Computed values

We ran r2SCAN molecular dynamics on the recoil ejection of AlF from the surface of initially bare Al(111), then modified (added F: 7.3 per nm²) (kick along the outward normal to the group AlF as a whole, which has 3 Al-F bonds to the surface and whose Al lies 1.58 Å below the highest atom, 0.83 nm² cell at 0 K, one trajectory after a recoil of 9.413 eV) and found that its AlF displacement along the outward normal at t = 129.48 fs is 3.51 Å.